HISS predicts that Ga7NP3As3 in R3m, rhombohedral has a calculated E_g^dir of 0.313 eV and a hole effective mass (harmonic mean over directions) of 0.195 m₀. r2SCAN meta-GGA predicts that SnIn5Sb3Te in P1, triclinic (under uniaxial strain of -1.2% in the [010] direction) has a minimum optical phonon frequency ω_min at the Γ point (imaginary modes negative) of 47.12 cm⁻¹. DFT (PBEsol) predicts that CrPdNi4 in F-43m (remark: not the ground state) has a near-Fermi-level density of states (DOS, window half-width ≈ 0.2 eV) of 1.948 states/eV per atom, a near-E_F spin polarization of 53.48 %, a shear modulus (VRH average) of 89.22 GPa, a Young's modulus (Voigt–Reuss–Hill average) of 231.1 GPa, an elastic stiffness constant C11 of 289.1 GPa and an elastic stiffness constant C12 of 137.6 GPa. GW (G₀W₀@HSE06) gives Al2Ru in Fddd, orthorhombic a calculated E_g^dir of 1.697 eV. optB86b-vdW gives IrCsTe2 in P-3m1, trigonal (remark: without LO-TO splitting) a highest phonon wavenumber at q = 0 (without LO–TO splitting) of 174 cm⁻¹. DFT (PBEsol) predicts that BiLaLi2Te4 in P2/m, monoclinic has an electron effective mass m* of 0.26 m₀. HSE06 hybrid DFT predicts that Mg4SrGe3 in P4/mmm, tetragonal has a near-Fermi-level density of states (DOS, window half-width ≈ 0.2 eV) of 0.080 states/eV per atom. r2SCAN meta-GGA predicts that In2O3 in C2/m, monoclinic has a calculated E_g^dir of 1.618 eV. As measured, In2O3 (bixbyite, Ia-3) has a band gap of 2.9 eV. r2SCAN meta-GGA predicts that Co2ReTi3 in P4/mmm, tetragonal (remark: without LO-TO splitting) has a highest phonon wavenumber at q = 0 (without LO–TO splitting) of 330 cm⁻¹. HSE06 hybrid DFT predicts that InGa2BAs4 in Pm has a heat of formation of -0.15 eV per atom. AM05 gives Ir3Au in R-3m (+2% biaxial strain in the (0001) plane, other dimensions held) a near-Fermi-level density of states (DOS, window half-width ≈ 0.2 eV) of 0.986 states/eV per atom and an average electron speed at the Fermi level of 4.903 10⁵ m/s. DFT (PBEsol) gives Hf3SiO8 in P-43m, cubic a compression modulus of 254 GPa. SCAN+rVV10 gives HfNiCuIn in F-43m an average volume per atom of 15.1 Å^3/atom. GFN1-xTB (tight binding) gives ordered Sn0.3Si0.7 in I-4m2, tetragonal an average volume per atom of 24.9 Å^3/atom. r2SCAN+rVV10 predicts that Ga6AuLa in P4/mmm, tetragonal (+2% (100) biaxial strain) has a near-Fermi-level density of states (DOS, window half-width ≈ 0.2 eV) of 0.243 states/eV per atom. r2SCAN meta-GGA predicts that Mg2ZnC3N6 in C2/m (at 16 GPa) has a maximum distance from N to its first-shell neighbors of 1.213 Å and a volume change of -13.40 %.